Simulation summary

- WLa2N4 (010) surface (Fddd, No. 70), thickness t = 10.6 Å: HISS (remark: doubtful: it includes the strain energy of another functional's geometry) surface energy per unit area 1.37 J/m2
- NiPtCo4 (11-20) surface (P6/mmm, No. 191), thickness t = 6.0 Å: PBEsol surface energy per unit area 2.33 J/m2
- Ge5SSe3Te (R3m), (11-20) surface, 7.9 Å film: PET-OMat-S (machine-learned potential) surface energy per unit area 0.19 J/m2
- VTiGe (100) surface (Pnma, No. 62), thickness t = 9.9 Å: PBEsol (remark: doubtful: the cells may be in different spin or electronic states, so their differences needn't come from the stated change) surface energy per unit area 2.89 J/m2
- Sn2InAg (110) surface (P4/mmm, No. 123), thickness t = 9.3 Å: r2SCAN surface energy per unit area 0.36 J/m2
- TiTa4Mo5 (P4/mmm), (110) surface, 9.0 Å film: r2SCAN surface energy per unit area 2.72 J/m2
- VIr2 (I41/amd), (101) surface, 7.4 Å film: r2SCAN (remark: doubtful: it includes the strain energy of another functional's geometry) surface energy per unit area 3.30 J/m2
- Fe2LuSi2 (100) surface (I4/mmm, No. 139), thickness t = 3.9 Å: HSE06 (remark: doubtful: it includes the strain energy of another functional's geometry) surface energy per unit area 1.21 J/m2